First-principles data

Si(100)-(2×1):Cl (one Cl per dimer atom) after exchange of 3.4 Cl per nm² for F, one impact of a neutral 25 eV Ar atom, normal incidence, aim point 0.1 Å from the highest-lying Si, line–atom distances 0.58 Å (F, 1.5 Å above top) and 0.10 Å (Si, at top), 0 K slab; RPBE on r2SCAN geometries (remark: not checked against measurements; one trajectory, not a mean); energy of the relaxed post-impact slab and all outgoing species at rest, relative to the initial slab plus the isolated projectile: 3.34 eV
HfO2(-111) (monoclinic, clean surface), one impact of a neutral 5 eV H atom, perpendicular impact, aimed 0.80 Å laterally from an O atom lying 1.2 Å beneath the top and 1.59 Å from a Hf atom 1.2 Å beneath the top, 0 K slab; r²SCAN (remark: not checked against measurements; one trajectory, not a mean; too near zero to tell its sign); net energy change after the H impact: relaxed slab with the H plus whatever left it at rest, minus pristine slab plus free H: 0.21 eV